Simulation summary

formula  space group  system  method  remark  result
Mn2CoAl intermetallic  F-43m  Au_Co, 1 in 8  r2SCAN0  -  theoretical gap between filled and empty levels 0.000 eV; net spin moment of the cell 66 μB; largest spin moment on one atom 3.895 μB
Ga4AlAs4Sb  R3m  -  vdW-DF2  -  theoretical gap between filled and empty levels 0.000 eV
H6AsNO4  I-42d  W_As, 1 in 4  revM11  -  theoretical gap between filled and empty levels 6.388 eV; net spin moment of the cell 1 μB
lead tin selenide PbSnSe2  R-3m  -  HSE06  -  theoretical gap between filled and empty levels 0.175 eV
lithium strontium chromium fluoride LiSrCrF6  P312  F_i⁰, 27-atom cell  RS-DDH  -  theoretical gap between filled and empty levels 5.622 eV; net spin moment of the cell 8 μB; largest spin moment on one atom 2.864 μB
CuAsTe3  P21  Bi substituting for As, 1 in 8  optB88-vdW  -  theoretical gap between filled and empty levels 0.072 eV
tin sulfide SnS2  I-42d  Sb_Sn, 1 in 10  DD-r2SCANH  -  theoretical gap between filled and empty levels 1.491 eV; net spin moment of the cell 1 μB; largest spin moment on one atom 0.144 μB
SrSi2-type BaSi2  -  As_Si, 1 in 16  r²SCAN  doubtful: the moment doesn't fit the electron count, so bands are partly filled on this k-mesh  theoretical gap between filled and empty levels 0.000 eV
Rb2CdPb intermetallic  Cmcm  Rb_i⁰, 32-atom cell  PBEsol  -  theoretical gap between filled and empty levels 0.000 eV
beta-PbO2  P42/mnm  Al substituting for Pb, 1 in 8  optB88-vdW  -  theoretical gap between filled and empty levels 0.000 eV
Pb3SnS2Se2  Pmm2  V_S⁰ (site 1 of 2), 32-atom cell  r²SCAN  -  theoretical gap between filled and empty levels 0.000 eV
Sb4Te3  R-3m  Mg_Sb (6-fold site), 1 in 16  HSE06  -  theoretical gap between filled and empty levels 0.000 eV
Ca2NiN2  I4/mmm  O substituting for N, 1 in 12  PBEsol  doubtful: it relaxed to a cell whose proportions differ from the given one's by over 8%  theoretical gap between filled and empty levels 0.000 eV
Bi  P63/mmc  Bi_i⁰, 32-atom cell  HSE06  -  theoretical gap between filled and empty levels 0.000 eV
yttrium vanadium nitride YVN2  P63/mmc  Y_V⁰, 32-atom cell  HSE06  -  theoretical gap between filled and empty levels 0.000 eV
GaAlSb2  C222  neutral Sb-on-Ga antisite (site 1 of 2), 24-atom cell  WC  -  theoretical gap between filled and empty levels 0.000 eV
Ag2HgSnS2Te2  C2  P substituting for S, 1 in 8  optB88-vdW  -  theoretical gap between filled and empty levels 0.000 eV
RbAgH2Br4  I222  O_Br, 1 in 16  ωB97X  -  theoretical gap between filled and empty levels 6.062 eV; net spin moment of the cell 1 μB; largest spin moment on one atom 0.368 μB
magnesium zinc oxide MgZn6O7  I-4m2  Fe_Zn (site 3 of 3), 8.33% Fe  DD-RSH-CAM  -  theoretical gap between filled and empty levels 1.971 eV; net spin moment of the cell 4 μB; largest spin moment on one atom 3.566 μB
AlB3P4  R3m  -  r2SCAN+D3(BJ)  -  theoretical gap between filled and empty levels 0.145 eV
rubidium copper vanadium sulfide RbCu2VS4  Ama2  Cl_S (next to 2 Cu and 1 V), 1 in 16  PBEsol  -  theoretical gap between filled and empty levels 0.029 eV
Ga3Al3As4Sb2  P3m1  -  SG4  -  theoretical gap between filled and empty levels 0.000 eV
chalcopyrite CdSnAs2  -  Sb_Sn, 1 in 8  PBEsol  -  theoretical gap between filled and empty levels 0.000 eV
AcRhH6  R-3m  Ti substituting for Rh, 1 in 4  HSE06  -  theoretical gap between filled and empty levels 1.780 eV; net spin moment of the cell 1 μB; largest spin moment on one atom 0.565 μB
γ-InSe  -  Si_Se (site 2 of 2), 1 in 14  LDA  -  theoretical gap between filled and empty levels 0.081 eV
ordered In0.375Ga0.5Al0.125Sb  Pm  Se_Sb (site 1 of 8), 1 in 16  r²SCAN  -  theoretical gap between filled and empty levels 0.000 eV
Ga2SiO5  Cmcm  Ni_Ga, 25% Ni  HISS  -  theoretical gap between filled and empty levels 2.441 eV; net spin moment of the cell 1 μB; largest spin moment on one atom 0.894 μB
cinnabar (HgS)  -  Re_Hg, 1 in 12  rVV10  -  theoretical gap between filled and empty levels 0.000 eV
ordered Ga0.75Al0.25P0.75Sb0.25  P3m1  -  HSE06  -  theoretical gap between filled and empty levels 0.074 eV
HfPdSi  Pnma  neutral Al interstitial, 24-atom cell  LDA  -  theoretical gap between filled and empty levels 0.000 eV
24R-SiC  R3m  Pd_Si (site 6 of 8), 3.12% Pd  HSE12  doubtful: the step to a band edge, which was taken from another method's bands, may not hold here  theoretical gap between filled and empty levels 0.409 eV
ordered W0.5Mo0.5Se0.5Te1.5  Pmm2  Te_W⁰ (next to 6 Te), 24-atom cell  HSE06  -  theoretical gap between filled and empty levels 0.000 eV